First-principles data

crystal, case, theory, remark, result
a-In-Ga-O (cation ratio In:Ga = 2:1), "In atom (bonded to 6 O at 2.09 to 2.34 Å), defect-free quenched configuration #1", r2SCAN, "such values missed their lab check, which had only other elements; a learned potential made the glass", quadrupole coupling C_Q of ¹¹⁵In -150 MHz; field-gradient asymmetry η 0.80
a free-standing (111) film of 2 cation layers cut from monoclinic (P21/c) ZrO2, "in-plane lattice relaxed, with areas as cut, bare", r2SCAN+rVV10, "not checked against measurements; the film left that phase as it relaxed, and what it became depends on the search", lower principal in-plane strain from the bulk's lattice (positive if tensile) -14.05 %; higher principal in-plane strain from the bulk's lattice (positive if tensile) -5.04 %; energy gained by relaxing the in-plane lattice 367.5 meV per cation
the reaction CH3CH2OH* + O* → CH3CH2O* + OH* on Ru(0001), -, optB88-vdW//rev-vdW-DF2, the same calculation in rev-vdW-DF2 missed its lab check, activation barrier from the separately adsorbed reactants 0.47 eV
gas-phase DEA channel AlCl(NH3) + e⁻ → AlCl⁻ + NH3, -, ωB97M-V//ωB97X-D3(BJ), not checked against measurements, thermochemical threshold energy at 0 K 0.41 eV